Simulation summary

Sr3ZrTi2O9 in Cmmm, -1.5% biaxial strain in the (001) plane / DFT (r2SCAN) / m_e*: 0.67 m_0